Calculated properties

compound  symmetry  case  functional  remark  result
Sn3Ge3Si4  Imm2  +0.75% biaxial strain in the (001) plane  PBE  -  lattice constant a 4.173 Å; lattice constant b 4.203 Å; lattice constant c 29.57 Å; density 4.395 g/cm³; mean distance to the nearest neighbour 2.520 Å; shortest distance from Ge to its first shell of neighbours 2.478 Å
Nb6PbGe  P-6m2  -  LDA  doubtful: it includes the strain energy of another functional's geometry  formation energy 0.03 eV/atom